Computed values

crystal & space group & method & remark & ΔE_mix vs. Pm-3m Ni3Sn and Pm-3m Cu3Sn [meV atom⁻¹] \\
\hline
Cu3Ni3Sn2 & Fmmm, orthorhombic & PBEsol & doubtful: the cell and its end members may not have kept one structure & -0.996 \\